Relaxed structures from a DFT study of interstitial Cu in Zn2SnO4 (P4122)

They can include metastable forms and reference structures, such as a clean host or a free molecule. Learned potentials proposed many of the starting structures, and made any amorphous part.

A periodic cell (CuO160Sn40Zn80, charge +1), relaxed in r2SCAN with forces of up to 0.12 eV/Å left:
281
Lattice="6.133 12.266 -8.6148 6.133 12.266 8.6148 12.266 -6.133 -8.6148" pbc="T T T"
Zn 17.028 6.145 -15.078
O 18.342 7.706 -15.127
O 16.821 3.261 -13.025
O 16.827 6.093 -12.982
O 16.826 9.348 -13.003
Sn 15.314 4.736 -12.938
O 13.814 6.096 -12.872
Zn 18.394 10.89 -12.913
O 13.844 9.347 -12.837
O 19.969 9.335 -12.814
Zn 16.839 7.705 -11.846
O 15.188 4.568 -10.866
Zn 13.614 0.01 -10.797
Sn 13.684 3.089 -10.789
O 12.316 4.585 -10.833
Zn 13.644 6.149 -10.768
Sn 13.697 9.206 -10.767
O 12.325 10.707 -10.819
O 15.191 10.694 -10.85
O 18.451 10.7 -10.809
O 12.327 1.573 -10.723
O 15.19 1.616 -10.7
O 12.323 7.707 -10.712
O 15.194 7.718 -10.686
O 18.447 7.692 -10.702
Sn 19.814 9.193 -10.747
Zn 19.763 12.264 -10.748
O 18.457 13.832 -10.705
O 21.326 13.836 -10.671
Zn 10.704 4.579 -9.693
Zn 16.828 4.597 -9.7
Zn 10.714 10.696 -9.683
Zn 16.828 10.716 -9.689
O 13.859 0.077 -8.667
O 13.824 2.968 -8.706
O 13.835 6.202 -8.673
O 7.709 9.053 -8.684
O 13.845 9.066 -8.697
O 7.682 12.314 -8.658
O 13.83 12.326 -8.663
O 19.956 12.331 -8.655
O 19.98 15.19 -8.686
Zn 12.258 -4.752 -8.611
O 10.711 0.053 -8.561
Zn 12.262 1.369 -8.625
Sn 15.296 1.513 -8.616
O 10.704 6.189 -8.559
O 16.825 6.192 -8.553
Zn 12.267 7.514 -8.614
Zn 18.391 7.505 -8.605
Sn 9.207 7.563 -8.611
Sn 15.333 7.575 -8.615
Zn 12.274 13.619 -8.593
Sn 15.33 13.7 -8.604
Zn 18.389 13.651 -8.609
Sn 21.46 13.694 -8.604
O 10.7 2.922 -8.539
O 10.693 9.054 -8.523
O 16.82 9.066 -8.526
O 10.693 12.292 -8.538
O 16.828 12.326 -8.55
O 16.817 15.194 -8.524
Zn 19.93 10.705 -7.559
Zn 13.839 -1.546 -7.525
Zn 7.716 4.573 -7.537
Zn 13.828 4.61 -7.526
Zn 7.699 10.696 -7.527
Zn 13.825 10.705 -7.533
Zn 19.944 16.841 -7.543
O 15.511 1.525 -6.55
O 9.34 -4.549 -6.538
Sn 10.837 -3.059 -6.458
Zn 10.9 0.001 -6.457
O 9.364 1.571 -6.545
O 12.233 1.562 -6.526
Sn 10.858 3.061 -6.471
Zn 10.896 6.129 -6.462
Zn 17.017 6.129 -6.457
O 6.054 7.692 -6.479
O 9.348 7.706 -6.544
O 12.215 7.688 -6.512
O 15.472 7.706 -6.543
O 18.332 7.691 -6.513
Sn 4.698 9.216 -6.474
Sn 16.963 9.197 -6.456
Zn 10.893 12.217 -6.455
Zn 17.023 12.264 -6.453
O 9.316 13.79 -6.479
O 15.47 13.843 -6.534
O 18.327 13.841 -6.516
O 21.625 13.827 -6.521
Sn 16.953 15.338 -6.456
Zn 17.016 18.401 -6.455
O 9.343 -1.575 -6.376
O 12.22 -1.563 -6.403
O 9.358 4.542 -6.383
O 15.474 4.537 -6.37
O 12.22 4.568 -6.403
Sn 10.841 9.184 -6.45
O 6.076 10.706 -6.407
O 9.342 10.674 -6.366
O 12.218 10.677 -6.39
O 15.469 10.684 -6.368
O 18.34 10.693 -6.398
O 12.236 13.765 -6.433
O 12.172 16.807 -6.371
O 15.451 16.821 -6.371
O 18.33 16.836 -6.405
O 21.598 16.828 -6.389
Sn 10.847 15.217 -6.299
Zn 7.713 1.544 -5.396
Zn 13.83 1.549 -5.376
Zn 7.709 7.699 -5.394
Zn 13.83 7.683 -5.384
Zn 7.664 13.819 -5.353
Zn 19.939 13.853 -5.399
Zn 19.954 19.978 -5.389
Zn 13.86 13.803 -5.336
O 10.704 -0.057 -4.36
O 4.526 3.226 -4.407
O 10.72 3.196 -4.399
O 16.83 3.187 -4.388
Zn 6.22 4.725 -4.403
O 10.727 6.069 -4.36
O 16.843 6.065 -4.356
O 10.687 9.334 -4.382
O 16.817 9.329 -4.384
O 16.818 12.203 -4.353
O 16.812 15.476 -4.385
O 16.816 18.346 -4.361
Zn 6.133 -1.368 -4.301
Sn 9.201 -1.428 -4.305
O 7.702 -0.057 -4.252
Sn 9.239 4.687 -4.313
Zn 12.288 4.747 -4.308
Sn 15.344 4.692 -4.298
O 7.75 6.075 -4.297
Sn 9.198 10.831 -4.299
Sn 15.326 10.819 -4.298
Zn 6.127 10.907 -4.307
Zn 12.268 10.879 -4.293
Zn 18.361 10.875 -4.286
O 10.701 12.197 -4.334
O 19.921 12.217 -4.308
O 10.683 15.454 -4.282
Sn 9.186 16.956 -4.259
Sn 15.322 16.967 -4.301
Zn 18.384 17.04 -4.313
O 10.698 18.325 -4.283
O 13.834 -0.06 -4.239
O 7.753 3.185 -4.24
O 13.863 3.192 -4.218
O 13.848 6.066 -4.249
O 7.712 9.338 -4.224
O 13.842 9.325 -4.214
O 19.942 9.309 -4.23
O 7.692 12.2 -4.23
O 13.834 12.19 -4.22
O 13.835 15.468 -4.202
O 19.974 15.492 -4.237
Zn 12.273 17.011 -4.244
O 13.82 18.339 -4.243
O 4.544 6.035 -4.146
Zn 4.571 1.579 -3.219
Zn 10.715 1.559 -3.232
Zn 10.726 7.688 -3.237
Zn 16.846 7.681 -3.22
Zn 4.568 7.859 -3.249
Zn 10.703 13.775 -3.153
Zn 16.834 13.826 -3.237
Zn 10.713 19.972 -3.183
Zn 16.845 19.962 -3.231
O 2.852 4.621 -2.331
O 6.322 4.625 -2.335
Zn 7.508 0.006 -2.154
Sn 7.588 3.061 -2.159
O 9.103 4.54 -2.243
O 15.2 4.545 -2.232
O 12.341 4.562 -2.204
Zn 13.65 6.132 -2.151
Zn 7.639 6.158 -2.189
Sn 7.57 9.204 -2.16
O 6.182 10.688 -2.205
O 9.06 10.683 -2.225
O 12.326 10.69 -2.193
O 15.195 10.675 -2.226
O 18.457 10.69 -2.196
O 9.044 16.816 -2.201
O 12.334 16.828 -2.17
O 15.19 16.824 -2.229
O 6.197 1.584 -2.102
O 9.07 1.572 -2.063
Sn 13.705 3.058 -2.145
Zn 4.625 5.444 -2.079
O 6.202 7.692 -2.136
O 9.072 7.712 -2.063
O 12.326 7.692 -2.089
O 15.198 7.704 -2.062
O 18.466 7.699 -2.087
Sn 13.7 9.191 -2.145
Sn 19.842 9.198 -2.137
Zn 13.649 12.25 -2.134
Zn 7.5 12.258 -2.14
O 12.336 13.821 -2.069
O 15.199 13.844 -2.062
Sn 13.705 15.326 -2.13
Zn 13.65 18.399 -2.136
O 12.335 19.963 -2.084
O 15.197 19.976 -2.065
Sn 13.704 21.464 -2.142
O 2.936 1.591 -2.04
O 9.042 13.832 -2.046
Zn 10.734 4.569 -1.065
Zn 16.842 4.579 -1.076
Zn 10.712 10.704 -1.066
Zn 16.837 10.698 -1.071
Zn 10.705 16.834 -1.06
O 4.586 6.346 -0.225
O 1.607 2.934 -0.067
O 7.709 2.933 -0.087
O 7.699 6.198 -0.055
O 13.832 6.19 -0.051
O 7.706 9.059 -0.084
O 13.845 9.055 -0.074
O 7.703 15.183 -0.067
O 13.855 15.188 -0.063
Sn 3.054 1.398 0.044
Zn 12.271 7.507 0.008
Zn 6.182 7.569 0.012
Sn 9.209 7.564 0.015
Sn 15.333 7.562 0.009
O 7.693 12.318 -0.043
O 13.843 12.319 -0.041
Zn 12.275 13.628 0.015
Sn 9.194 13.689 0.016
Sn 15.343 13.691 0.004
O 10.702 18.465 0.046
O 13.835 18.459 -0.035
Zn 12.273 19.773 0.009
Cu 4.516 4.555 0.077
O 10.703 6.189 0.062
O 16.833 6.189 0.059
O 4.552 9.089 0.096
O 10.683 9.06 0.092
O 16.825 9.056 0.089
O 10.698 12.322 0.067
O 10.685 15.186 0.092
O 10.688 21.323 0.084
O 4.611 2.751 0.23
Zn 7.669 4.572 1.08
Zn 7.702 10.711 1.089
Zn 13.826 10.7 1.083
O 6.069 7.677 2.101
O 9.333 7.716 2.079
O 12.201 7.701 2.103
O 9.333 13.849 2.082
O 12.214 13.833 2.107
Sn 10.835 15.32 2.15
Zn 10.891 18.407 2.129
Sn 4.709 9.204 2.163
Sn 10.834 9.202 2.161
O 6.083 10.693 2.216
O 9.34 10.691 2.249
O 12.208 10.701 2.214
Zn 10.892 12.264 2.166
O 12.195 16.846 2.198
O 9.357 16.857 2.193
O 3.235 4.526 2.284
Zn 4.77 6.158 2.316
Zn 7.704 7.691 3.249
Zn 7.676 13.798 3.23
O 10.69 9.344 4.23
Sn 9.112 16.944 4.216
Sn 9.205 10.835 4.321
Zn 6.142 10.883 4.318
O 10.697 12.218 4.263
O 7.714 9.336 4.4
O 7.701 12.202 4.375
O 6.194 10.695 6.414
O 9.062 10.688 6.391
Zn 7.51 12.264 6.468

A periodic cell (CuO64Sn16Zn32, charge +3), relaxed in r2SCAN with forces of up to 0.19 eV/Å left:
113
Lattice="6.133 6.133 -8.6148 6.133 -6.133 -8.6148 -6.133 6.133 -8.6148" pbc="T T T"
Zn 4.772 6.108 -23.7
O 4.555 3.182 -21.631
Zn 6.183 4.757 -21.616
O 4.578 6.052 -21.601
O 7.754 3.164 -21.495
Zn 4.589 7.65 -20.439
O 6.317 4.565 -19.561
O 2.948 4.557 -19.545
Sn 7.617 3.015 -19.43
O 6.181 1.58 -19.281
O 9.096 1.562 -19.287
O 2.925 7.673 -19.261
O 2.939 1.612 -19.236
Zn 4.718 4.601 -18.664
O 7.715 2.911 -17.337
O 1.682 3.197 -17.305
O 1.716 6.01 -17.276
O 1.57 9.019 -17.282
O 10.693 0.04 -17.169
O 1.561 0.114 -17.233
O 4.592 0.111 -17.182
Zn 6.208 1.32 -17.224
Sn 3.076 1.437 -17.188
Sn 9.209 1.426 -17.227
O 4.365 5.971 -17.18
Sn 3.09 7.626 -17.211
O 4.32 3.211 -17.1
Cu 2.976 4.605 -16.979
Zn 0.373 4.693 -16.726
Zn 7.694 4.534 -16.13
O 9.312 1.537 -15.157
O 3.24 1.596 -15.153
O 6.08 1.576 -15.19
O -0.045 7.648 -15.167
O 3.239 7.684 -15.166
Zn 4.779 -0.015 -15.077
O -0.065 1.575 -15.144
Sn -1.418 9.164 -15.072
Sn -1.512 3.011 -14.983
O 6.121 4.556 -14.963
Zn -1.458 6.149 -14.95
O -0.052 10.672 -15.048
Sn 4.742 3.065 -14.95
O -0.19 4.552 -14.948
O 3.333 4.579 -14.889
Zn 4.782 6.12 -14.941
Zn 1.562 1.589 -14.008
Zn 7.678 1.567 -14
Zn 1.57 7.629 -14.006
O 4.603 -2.93 -13
Sn 3.081 -1.45 -12.968
Sn 9.203 -1.446 -13
O 4.599 -0.085 -12.978
O 7.695 -2.938 -12.877
Zn 6.144 -1.394 -12.949
O 1.603 -0.059 -12.92
O 7.694 -0.076 -12.906
O -1.6 3.175 -12.934
O 4.59 3.174 -12.905
Sn -3.078 4.684 -12.861
Zn 0.008 4.725 -12.873
Sn 3.073 4.685 -12.869
Zn 6.144 4.756 -12.852
O -1.57 6.049 -12.896
O 4.589 6.065 -12.875
O 1.573 3.188 -12.803
O 7.706 3.18 -12.799
O 1.563 6.055 -12.828
Zn 4.588 1.509 -11.813
Zn -1.551 7.688 -11.826
O 2.928 -1.592 -10.903
Zn 7.547 0.026 -10.868
Sn 7.592 -3.081 -10.838
Zn 1.444 0.007 -10.816
Sn 7.569 3.059 -10.752
O -3.213 4.545 -10.784
O 0.071 4.534 -10.781
O 2.92 4.519 -10.812
O 6.208 4.558 -10.752
Zn 1.383 6.1 -10.757
O 6.245 -1.559 -10.699
O 2.944 1.521 -10.664
O 6.221 1.527 -10.653
Sn 1.44 3.029 -10.744
O 6.217 -4.54 -10.624
O 0.052 1.507 -10.649
Zn 4.478 -1.606 -9.783
Zn 4.557 4.548 -9.681
Zn -1.535 4.582 -9.678
O 1.578 0.01 -8.667
O 1.606 2.865 -8.679
O 1.598 6.162 -8.675
Zn 6.084 -4.798 -8.586
O 4.671 -0.02 -8.556
Zn 0.076 1.393 -8.581
Sn 3.095 1.365 -8.606
Zn 6.1 1.49 -8.619
O 4.593 -3.18 -8.489
O -1.519 2.875 -8.532
O 4.554 2.878 -8.526
Zn 1.581 4.536 -7.564
Zn -4.562 4.582 -7.522
O -0.054 1.509 -6.543
O 3.223 1.522 -6.539
Sn -1.397 3.046 -6.448
O -2.889 4.54 -6.417
O 3.23 4.52 -6.419
O -0.038 4.551 -6.439
O 3.165 -1.605 -6.314
Zn 1.567 1.507 -5.387
O 1.575 -0.049 -4.183
Zn -1.528 1.564 -3.196
Zn 1.381 -0.011 -2.103

A periodic cell (CuO64Sn16Zn32, charge +3), relaxed in r2SCAN with forces of up to 0.24 eV/Å left:
113
Lattice="6.133 6.133 -8.6148 6.133 -6.133 -8.6148 -6.133 6.133 -8.6148" pbc="T T T"
Zn 4.728 6.127 -23.715
O 4.507 3.185 -21.63
Zn 6.101 4.764 -21.575
O 4.532 6.092 -21.62
O 7.663 3.181 -21.507
O 6.118 4.545 -19.489
O 2.879 4.573 -19.481
Sn 7.476 3.03 -19.444
O 6.158 1.509 -19.33
O 2.936 1.597 -19.272
O 9.041 1.599 -19.321
O 2.935 7.694 -19.296
Zn 4.558 4.572 -18.313
O 7.71 2.943 -17.359
O 1.581 0.094 -17.276
O 7.691 0.055 -17.298
Sn 9.167 1.44 -17.256
O 1.562 3.035 -17.304
O 1.555 6.152 -17.253
O 1.591 9.051 -17.312
O 4.565 0.064 -17.167
O 10.677 0.081 -17.189
Zn 6.132 1.362 -17.231
Sn 3.09 1.45 -17.203
O 4.546 6.17 -17.159
Zn 0.007 7.614 -17.231
Sn 3.087 7.58 -17.229
O 4.543 2.952 -17.107
Zn 1.541 10.715 -16.169
Zn 1.993 4.612 -16.066
O -0.028 4.572 -15.357
O -0.071 1.584 -15.164
O 9.322 1.587 -15.187
O -0.076 7.684 -15.155
O 3.207 7.687 -15.162
Zn 4.733 -0.019 -15.091
O 6.103 1.512 -15.134
O 3.215 1.606 -15.142
Sn -1.47 3.035 -15.054
Sn -1.449 9.2 -15.078
O -0.085 10.704 -15.051
Sn 4.787 3.031 -15.023
O 6.143 4.546 -14.977
Zn 4.83 6.129 -15.035
Zn -1.413 6.174 -15.012
O 3.386 4.578 -14.887
Zn 7.701 1.549 -13.996
Zn 1.55 1.572 -14.008
Zn 1.554 7.658 -14.018
O 4.557 -2.9 -12.999
Sn 3.009 -1.446 -13.002
Zn 6.124 -1.38 -13.031
O 4.56 -0.107 -12.955
O -1.495 3.244 -13.016
O 4.599 3.182 -12.96
O -1.526 6.048 -12.978
Sn 9.19 -1.434 -12.944
O 1.529 -0.058 -12.923
O 7.659 -0.083 -12.869
Sn -3.056 4.699 -12.913
Zn 6.162 4.767 -12.891
O 1.566 6.022 -12.898
O 4.6 6.077 -12.923
O 7.628 -2.887 -12.836
O 1.575 3.229 -12.847
O 7.756 3.189 -12.832
Zn 0.006 4.744 -12.816
Sn 3.121 4.687 -12.843
Zn -1.574 7.68 -11.851
Zn 4.58 1.526 -11.833
Zn -1.551 1.552 -11.846
O 2.742 -1.556 -10.96
Sn 7.592 -3.092 -10.801
Zn 1.301 -0.008 -10.812
Zn 7.554 0.047 -10.832
Sn 1.444 3.043 -10.765
Sn 7.582 3.067 -10.768
O 2.93 4.544 -10.808
O -3.185 4.553 -10.848
O 0.076 4.55 -10.786
O 6.217 4.571 -10.8
Zn 1.396 6.109 -10.761
O 6.199 -4.548 -10.686
O 2.928 1.549 -10.686
O 0.049 1.558 -10.712
O 6.21 1.552 -10.694
O 6.153 -1.557 -10.496
Zn 4.138 -1.553 -9.783
Zn -1.546 4.573 -9.667
Zn 4.593 4.571 -9.681
O 1.59 0.03 -8.688
O 1.57 2.9 -8.701
Zn 6.125 -4.805 -8.62
Cu 6.132 -1.514 -8.619
O 4.594 -0.005 -8.597
Zn 0.001 1.36 -8.614
Sn 3.054 1.433 -8.623
O 4.547 -3.127 -8.55
O -1.563 2.912 -8.533
O 4.548 2.904 -8.536
Zn 1.542 4.561 -7.571
Zn 1.571 -1.571 -7.537
O 3.205 1.552 -6.557
O -0.047 1.56 -6.519
Sn -1.441 3.045 -6.466
O 3.25 -1.563 -6.373
O -2.931 4.548 -6.424
O 3.182 4.547 -6.393
O -0.077 4.555 -6.447
Zn 1.557 1.553 -5.39
O 1.6 -0.04 -4.231
Zn -1.557 1.575 -3.224
Zn 1.401 -0.004 -2.137

A periodic cell (CuO64Sn16Zn32, charge +2, atomic moments summing to 1 μB), relaxed in r2SCAN with forces of up to 0.19 eV/Å left:
113
Lattice="6.133 6.133 -8.6148 6.133 -6.133 -8.6148 -6.133 6.133 -8.6148" pbc="T T T"
Zn 4.727 6.129 -23.711
O 4.508 3.186 -21.631
Zn 6.098 4.766 -21.575
O 4.53 6.087 -21.616
O 7.664 3.185 -21.505
Zn 4.575 7.686 -20.464
O 6.121 4.545 -19.486
O 2.891 4.567 -19.475
Sn 7.478 3.03 -19.44
O 6.156 1.512 -19.339
O 2.935 1.59 -19.28
O 9.04 1.6 -19.323
O 2.931 7.694 -19.292
Zn 4.559 4.567 -18.307
O 7.701 2.941 -17.357
O 1.583 0.085 -17.274
O 7.694 0.058 -17.292
Sn 9.172 1.446 -17.258
O 1.592 3.004 -17.295
O 1.59 9.051 -17.314
O 4.566 0.064 -17.17
O 10.678 0.079 -17.19
Zn 6.132 1.363 -17.23
Sn 3.087 1.452 -17.205
O 1.565 6.162 -17.241
O 4.555 6.171 -17.157
Sn 3.087 7.573 -17.224
O 4.559 2.945 -17.107
Zn 1.539 10.712 -16.169
Zn 1.974 4.591 -16.056
O -0.029 4.568 -15.306
O -0.068 1.576 -15.16
O 9.326 1.586 -15.182
O -0.076 7.688 -15.152
O 3.213 7.692 -15.158
Zn 4.743 -0.02 -15.089
O 6.105 1.514 -15.124
O 3.221 1.604 -15.141
Sn -1.454 3.045 -15.068
Sn -1.453 9.199 -15.08
O -0.087 10.701 -15.051
Sn 4.784 3.032 -15.024
O 6.142 4.547 -14.979
Zn 4.833 6.13 -15.037
Zn -1.408 6.163 -15.033
O 3.387 4.579 -14.89
Zn 7.708 1.543 -13.989
Zn 1.555 1.576 -14.012
Zn 1.556 7.661 -14.018
O 4.55 -2.9 -12.998
Sn 3.007 -1.44 -12.998
Zn 6.117 -1.379 -13.004
O 4.552 -0.1 -12.955
O -1.509 3.232 -13.021
O 4.599 3.186 -12.959
O -1.529 6.047 -12.987
Sn 9.184 -1.438 -12.937
O 1.525 -0.054 -12.924
O 7.661 -0.085 -12.864
Sn -3.054 4.695 -12.916
Sn 3.123 4.694 -12.85
Zn 6.164 4.768 -12.89
O 1.576 6.032 -12.895
O 4.604 6.08 -12.923
O 7.64 -2.9 -12.83
O 1.582 3.231 -12.849
O 7.754 3.188 -12.833
Zn 0.014 4.748 -12.844
Zn -1.579 7.674 -11.861
Zn 4.576 1.529 -11.832
O 2.744 -1.556 -10.958
Sn 7.583 -3.086 -10.784
Zn 1.297 -0.005 -10.811
Zn 7.544 0.033 -10.817
Sn 1.434 3.045 -10.769
Sn 7.583 3.069 -10.771
O -3.182 4.55 -10.849
O 2.93 4.544 -10.812
O 0.072 4.552 -10.795
O 6.217 4.57 -10.799
Zn 1.385 6.112 -10.761
O 6.199 -4.556 -10.688
O 0.044 1.561 -10.718
O 2.921 1.556 -10.69
O 6.209 1.555 -10.698
O 6.161 -1.564 -10.547
Zn 4.162 -1.565 -9.798
Zn -1.546 4.573 -9.671
Zn 4.591 4.575 -9.682
O 1.577 0.034 -8.691
O 1.569 2.907 -8.702
Zn 6.13 -4.802 -8.618
O 4.534 -3.143 -8.556
Cu 6.133 -1.476 -8.619
O 4.572 0.016 -8.612
Zn 0 1.361 -8.615
Sn 3.05 1.431 -8.626
Zn 6.134 1.478 -8.617
O -1.567 2.915 -8.531
O 4.544 2.912 -8.537
Zn 1.541 4.564 -7.565
Zn 1.571 -1.572 -7.542
O 3.203 1.555 -6.558
O -0.045 1.563 -6.514
Sn -1.436 3.048 -6.463
O 3.24 -1.569 -6.376
O -2.933 4.546 -6.422
O 3.178 4.546 -6.388
O -0.074 4.554 -6.438
Zn 1.559 1.553 -5.386
O 1.601 -0.045 -4.234
Zn -1.558 1.579 -3.221
Zn 1.404 -0.003 -2.139

A periodic cell (CuO64Sn16Zn32, charge +2, atomic moments summing to 1 μB), relaxed in r2SCAN with forces of up to 0.28 eV/Å left:
113
Lattice="6.133 6.133 -8.6148 6.133 -6.133 -8.6148 -6.133 6.133 -8.6148" pbc="T T T"
Zn 4.747 6.172 -23.68
O 4.524 3.201 -21.617
O 4.549 6.084 -21.599
O 7.67 3.197 -21.483
Zn 6.117 4.762 -21.54
O 2.927 4.552 -19.455
O 6.158 4.551 -19.455
Sn 7.517 3.038 -19.408
O 6.17 1.534 -19.329
O 2.928 1.573 -19.29
O 9.042 1.573 -19.308
O 2.955 7.698 -19.28
Zn 4.582 4.558 -18.281
O 7.691 0.046 -17.286
O 1.574 0.056 -17.285
O 1.591 2.873 -17.301
O 7.704 2.927 -17.33
O 1.769 6.004 -17.253
O 1.673 9.109 -17.31
O 4.584 0.038 -17.151
O 10.694 0.068 -17.164
Sn 3.096 1.405 -17.22
Zn 6.135 1.365 -17.225
Sn 9.174 1.421 -17.233
O 4.599 6.182 -17.157
Sn 3.125 7.562 -17.209
O 4.563 2.917 -17.112
Cu -0.024 5.734 -17.058
Zn 1.811 4.331 -16.054
O -0.052 4.673 -15.281
O 9.347 1.598 -15.162
O -0.11 7.722 -15.239
O 3.193 7.711 -15.156
O 6.107 1.526 -15.117
O -0.052 1.615 -15.136
O 3.223 1.579 -15.144
Sn -1.437 3.098 -15.121
Zn 4.813 6.112 -15.065
O 3.211 -1.571 -14.99
O 6.067 -1.575 -14.984
O 9.287 -1.551 -14.97
Zn 4.768 -0.011 -15.046
Sn 4.763 3.031 -15.033
O 6.121 4.543 -14.989
Zn -1.537 6.228 -14.967
Sn -1.516 9.25 -15.045
O -0.091 10.701 -15.042
O 3.315 4.545 -14.936
Zn 7.719 1.546 -14
Zn 1.567 1.56 -13.999
Zn 1.539 7.692 -14.019
O -1.502 3.257 -13.054
O 4.541 -2.913 -12.973
O 4.593 3.193 -12.961
O -1.546 6.081 -12.972
O 4.589 6.072 -12.953
Sn 3.032 -1.432 -12.944
Zn 6.113 -1.378 -12.89
Sn 9.181 -1.421 -12.902
O 1.543 -0.054 -12.882
O 4.558 -0.07 -12.924
O 1.576 3.233 -12.863
Sn -3.048 4.695 -12.916
Sn 3.096 4.701 -12.893
Zn 0.011 4.767 -12.894
Zn 6.151 4.758 -12.905
O 1.561 6.059 -12.917
O 7.673 -2.902 -12.803
O 7.678 -0.047 -12.832
O 7.756 3.186 -12.829
Zn -1.525 1.579 -11.882
Zn 4.589 1.552 -11.811
Zn -1.576 7.7 -11.821
Zn 4.566 7.689 -11.838
O 2.835 -1.586 -10.896
O -3.156 4.554 -10.856
Zn 1.332 -0.011 -10.772
Zn 7.592 0.031 -10.793
Sn 1.434 3.068 -10.781
Sn 7.645 3.083 -10.789
O 6.227 4.546 -10.796
O 0.065 4.568 -10.825
O 2.923 4.567 -10.846
Zn 1.376 6.129 -10.773
O 6.19 -4.552 -10.709
Sn 7.574 -3.066 -10.744
O 6.195 -1.519 -10.685
O 0.058 1.574 -10.731
O 2.933 1.584 -10.674
O 6.222 1.575 -10.583
Zn 4.411 -1.755 -9.834
Zn -1.526 4.566 -9.666
Zn 4.566 4.647 -9.724
O 1.523 0.063 -8.675
O 1.545 2.938 -8.707
Zn 6.134 -4.776 -8.615
O 4.541 -3.237 -8.557
O 4.325 -0.127 -8.58
Zn -0.007 1.404 -8.614
Sn 2.993 1.447 -8.617
Zn 6.123 1.993 -8.615
O -1.553 2.924 -8.507
O 4.45 2.99 -8.521
Zn 1.56 -1.56 -7.558
Zn -4.562 4.635 -7.496
Zn 1.516 4.575 -7.537
O -0.061 1.564 -6.49
O 3.17 1.592 -6.547
O 3.217 -1.554 -6.369
Sn -1.435 3.06 -6.43
Zn 1.52 1.571 -5.333
O 1.59 -0.064 -4.234
Zn 1.387 0.015 -2.148

A periodic cell (CuO64Sn16Zn32, charge +3), relaxed in HSE06 with forces of up to 0.14 eV/Å left:
113
Lattice="6.133 6.133 -8.6148 6.133 -6.133 -8.6148 -6.133 6.133 -8.6148" pbc="T T T"
Zn 4.686 6.204 -23.675
O 4.575 3.227 -21.656
O 4.587 6.044 -21.638
Zn 6.1 4.757 -21.403
O 7.654 3.2 -21.33
O 2.93 4.583 -19.509
O 6.2 4.568 -19.354
O 2.932 7.722 -19.352
O 2.916 1.645 -19.326
O 9.055 1.578 -19.262
Sn 7.581 3.091 -19.271
Zn 4.544 4.602 -18.286
O 1.539 0.24 -17.43
O 1.591 3.002 -17.362
O 1.548 9.084 -17.428
Sn 3.076 1.53 -17.267
O 7.712 2.888 -17.264
O 1.538 6.247 -17.326
Sn 3.051 7.577 -17.311
O 4.517 0.087 -17.182
O 7.699 0.064 -17.248
Zn 6.129 1.374 -17.227
Sn 9.217 1.414 -17.221
O 4.58 2.943 -17.155
O 10.725 0.042 -17.139
O 4.514 6.216 -17.119
Zn 1.56 4.633 -16.158
Zn 7.689 4.561 -16.119
O 3.203 1.572 -15.201
O 9.352 1.591 -15.172
O 2.959 7.878 -15.216
Zn 4.793 0.075 -15.104
O -0.066 1.542 -15.141
O 6.074 1.594 -15.145
Sn -1.416 3.062 -15.082
Sn 4.691 3.067 -15.088
Zn -1.412 6.054 -15.106
Zn 4.741 6.072 -15.068
Sn -1.482 9.186 -15.085
O 0.208 10.404 -15.078
O 9.394 -1.565 -15.016
O 3.201 4.548 -14.969
O -0.057 4.565 -15.018
O 6.06 4.552 -15.022
O 0.145 7.85 -14.967
Cu 1.558 9.08 -15.016
Zn 1.562 1.517 -14.007
Zn 7.694 1.579 -14.025
O 4.487 -2.921 -13.061
O 4.508 -0.094 -13.075
Zn 0.871 7.519 -13.147
Zn 6.121 -1.375 -12.965
O -1.569 3.199 -13.021
O 4.564 3.177 -13.031
O -1.511 6.089 -13.011
O 4.52 6.051 -12.995
O 7.717 -2.906 -12.879
Sn 3.045 -1.452 -12.87
Sn 9.19 -1.429 -12.941
O 1.552 -0.114 -12.862
O 7.702 -0.073 -12.941
O 7.739 3.237 -12.895
Zn -0.015 4.587 -12.869
Sn 3.083 4.619 -12.895
Sn -3.039 4.716 -12.937
Zn 6.136 4.765 -12.949
O 1.608 3.125 -12.8
O 1.53 5.868 -12.708
Zn 4.548 1.534 -11.895
Zn -1.524 1.554 -11.859
Zn 4.534 7.681 -11.871
Zn -1.636 7.699 -11.832
O 6.183 -1.532 -10.877
Sn 7.576 3.073 -10.877
O -3.2 4.566 -10.891
O 0.112 7.683 -10.851
O 6.176 -4.502 -10.778
Sn 7.552 -3.018 -10.805
O 2.941 -1.584 -10.825
Zn 7.524 0.011 -10.836
O 6.205 1.576 -10.824
O 0.07 4.486 -10.758
O 2.96 4.476 -10.826
O 6.218 4.579 -10.837
Zn 1.394 -0.007 -10.732
O 0.068 1.533 -10.688
O 2.945 1.532 -10.656
Sn 1.455 3.012 -10.74
Zn 1.4 6.024 -10.652
Zn 4.609 -1.564 -9.687
Zn -1.57 4.576 -9.694
Zn 4.598 4.562 -9.7
Zn 6.095 1.372 -8.797
Zn 6.098 -4.645 -8.672
O 1.606 2.892 -8.67
O 1.579 0.056 -8.623
Zn -0.005 1.352 -8.601
Sn 3.071 1.41 -8.605
O 4.554 -3.208 -8.525
O 4.597 0.069 -8.529
O -1.623 2.92 -8.523
O 4.607 2.875 -8.504
Zn -4.684 4.753 -7.992
Zn 1.53 4.554 -7.549
O -0.137 1.544 -6.498
O 3.258 1.545 -6.535
Sn -1.466 3.044 -6.484
O -0.155 4.569 -6.457
O 3.228 -1.59 -6.375
O -3.262 4.278 -6.384
Zn 1.529 1.562 -5.393
O 1.592 -0.059 -4.296
Zn 1.349 0.068 -2.258
